Calculated properties

When a neutral Au antisite on the In site (site 1 of 5) in Au3 In5 Sn1 (No. 156) (36-atom cell, from the pure elements) is calculated with optB88-vdW (remark: doubtful: it includes the strain energy of another functional's geometry), the ΔE_f is 0.10 eV. When a neutral missing Eu atom in SrI2-type europium(II) iodide (24-atom cell, I-rich) is calculated with DFT-PBEsol, the ΔE_f is -1.93 eV.